PET-OMAD-S (machine-learned potential) run on orthorhombic NiGe (Pnma, #62), sheared by +3.6% between the [100] and [001] axes finished: elastic strain energy = 5.226 meV/atom, τ = 3.558 GPa
PBEsol run on lanthanum bismuth indium oxide LaBiIn2O6 (P-6m2, #187) finished: ΔHf = -2.01 eV/atom
HSE12+SOC run on PtInGa (P4/nmm) finished: calculated band-gap energy = 0.00 eV
r2SCAN run on rocksaline WMgN2 finished: average volume per atom = 9.7 Å3/atom